At the transition-state theory on optB88-vdW//r2SCAN+rVV10 level, the reaction [C5H8O2]H* + RuO4 → [C5H8O2]ORuO2(OH)* at a full inhibitor layer of pivalic acid (bound by tBuCOOH + OH* → C5H9O2* + H2O; 2.8 per nm²), less one molecule per cell, on a-SiO2 with a surface OH coverage of 4.1 per nm² (lateral cell area 1.45 nm², under 10 Pa of gas) (remark: not checked against measurements; one patch of a glass that a learned potential made; the slab has a lower form; with estimated vibrations) shows a log10 of the net rate per site in s⁻¹ at 150 °C, ignoring competing reactions of -7.9, a log10 of the net rate per site in s⁻¹ at 250 °C, ignoring competing reactions of -6.3 and a log10 of the net rate per site in s⁻¹ at 350 °C, ignoring competing reactions of -5.1.